Computed values

r²SCAN+rVV10 predicts that monoclinic ZrO2 (P21/c) alloyed with Al and Ta at 6.25% and 6.25% of the metal sites, respectively (fully relaxed, single Zr28Al2Ta2O64 SQS) has a mean Z* of Al of 3.52 e, a mean Z* of Zr of 5.28 e, a mean Z* of Ta of 6.33 e and a mean Z* of O of -2.62 e.